trigonal CoAgSb$_{2}$ (P$\bar{3}$m1), (10$\bar{1}$0) facet, film 3.5 angstroms in thickness | LDA | WF 4.9 eV
tetragonal La$_{2}$Ni$_{2}$In (P4/mbm), (100) facet, film 7.5 angstroms in thickness | vdW-DF | WF 2.0 eV
hexagonal dinickel germanide (P6$_{3}$/mmc), (11$\bar{2}$0) facet, film 6.0 angstroms in thickness | GGA-PBEsol | WF 4.9 eV
monoclinic NbAsP (C2/m), (100) facet, film 4.0 angstroms in thickness | GGA-PBE | WF 4.4 eV
trigonal MnCo$_{2}$ (P$\bar{3}$m1), (0001) facet, film 5.9 angstroms in thickness | GGA-PBEsol (remark: doubtful) | WF 5.0 eV
orthorhombic Si$_{2}$CGe (Pmn2$_{1}$), (110) facet, film 9.2 angstroms in thickness | rSCAN | WF 4.4 eV
bcc tungsten, (110) facet, film 20.1 angstroms in thickness | GGA-PBEsol | WF 4.9 eV [experimental value: work function 5.25 eV ((110) face, clean surface)]
cubic BeFeCoSi (F$\bar{4}$3m), (110) facet, film 9.4 angstroms in thickness | GGA-PBEsol (remark: doubtful) | WF 5.0 eV
orthorhombic ordered Ta$_{0.5}$Nb$_{0.5}$ (Cmmm), (010) facet, film 13.9 angstroms in thickness | r²SCAN | WF 4.7 eV
CoFe, (110)-oriented film, thickness ≈ 12 Å | GGA-PBE | WF 4.9 eV
marcasite iron disulfide, (001) facet, film 8.5 angstroms in thickness | LDA (remark: doubtful) | WF 5.3 eV
tetragonal Ti$_{2}$AgZn (P4/mmm), (110) facet, film 4.0 angstroms in thickness | GGA-PBEsol | WF 4.0 eV